[PET-OMAD-S (machine-learned potential)] orthorhombic IrAsS (space group Pca2₁): formation energy = -0.6 eV per atom
[rSCAN] monoclinic CdSn₂ZnO₄ (space group Pm) (remark: doubtful: it includes the strain energy of another functional's geometry): formation energy = -1.3 eV per atom
[LAK] gamma-copper(I) bromide: formation energy = -0.6 eV per atom [expt.: formation enthalpy -104.6 kJ/mol (298 K)]
[GGA-PBEsol] tetragonal Ca₄GaSb (space group P4/mmm): formation energy = -0.6 eV per atom
[r²SCAN] trigonal SrMgAl₂Ge₂ (space group P-3m1): formation energy = -0.3 eV per atom
[SevenNet-0 (machine-learned potential)] orthorhombic Ba₃SrCo₂Pd₂N₂ (space group Fmmm): formation energy = -0.4 eV per atom
[SevenNet-0 (machine-learned potential)] tetragonal Ti₄TaCo₅ (space group P4/mmm): formation energy = -0.4 eV per atom
[GGA-PBEsol] rhombohedral HgGaAsS (space group R3m): formation energy = -0.3 eV per atom
[MACE-MPA-0 (machine-learned potential)] rhombohedral CaSc₂ZrO₆ (space group R-3): formation energy = -3.5 eV per atom
[r²SCAN] monoclinic InGaSSe₂ (space group Cc): formation energy = -0.7 eV per atom
[WC] tetragonal Ti₂InZn (space group P4/mmm): formation energy = -0.2 eV per atom
[GGA-PBEsol] tetragonal WCo₃AlCu (space group I4/mmm): formation energy = -0.1 eV per atom
[PET-OMat-S (machine-learned potential)] tetragonal Sc₃AgGa₂ (space group P4/mmm) (remark: doubtful: it relaxed to a cell whose proportions differ from the given one's by over 8%): formation energy = -0.5 eV per atom
[r2SCAN+rVV10] tetragonal Ga₄BP₅ (space group I-4m2) (remark: doubtful: it includes the strain energy of another functional's geometry): formation energy = -0.4 eV per atom
[HSE] tetragonal Ta₈Si₃Ge (space group P422): formation energy = -0.6 eV per atom
[GGA-PBEsol] Al5Ga (space group C2): formation energy = 0.2 eV per atom
[r²SCAN] hexagonal LaNi₂Ga (space group P6₃/mmc): formation energy = -0.5 eV per atom
[r²SCAN] VRuIrGa (space group F-43m): formation energy = -0.5 eV per atom
[GGA-PBEsol] YNi3Al2 (space group Cmmm): formation energy = -0.6 eV per atom
[MACE-MPA-0 (machine-learned potential)] NaCaLaBr6 (space group P3): formation energy = -2.1 eV per atom
[MS-B86bl] Al5P4As (space group I-4m2): formation energy = -0.7 eV per atom
[r2SCAN+rVV10] monoclinic ScGe₂SbSeS₄ (space group Cm): formation energy = -0.8 eV per atom
[HSE] cubic TaAlW₂ (space group Fm-3m) (remark: doubtful: it includes the strain energy of another functional's geometry): formation energy = 0.2 eV per atom
[r2SCAN+SOC] cubic TaMo₃ (space group Fm-3m): formation energy = -0.1 eV per atom
[HSE] tetragonal VMo (space group P4/mmm), 3/3 SL: formation energy = -0.1 eV per atom
[r2SCAN+rVV10] Al3B2P5 (space group Imm2): formation energy = -0.4 eV per atom
[RPA@r2SCAN] cubic Ni₂AlSi (space group Fm-3m): formation energy = -0.4 eV per atom
[r²SCAN] Tl2BiAsTe4 (space group P2/m): formation energy = -0.2 eV per atom
[PET-MAD-S 1.6 (machine-learned potential)] ScB2C2 (space group I4/mcm): formation energy = -0.5 eV per atom
[HSE] monoclinic Ca₂AgAuP₂ (space group C2/m): formation energy = -0.9 eV per atom
[DFT-LDA] tetragonal Hf₃TiTa₄Ge₄ (space group I4mm) (remark: doubtful: it includes the strain energy of another functional's geometry): formation energy = -0.6 eV per atom
[MACE-MPA-0 (machine-learned potential)] monoclinic BaSrTiS₄ (space group P2₁/m): formation energy = -1.8 eV per atom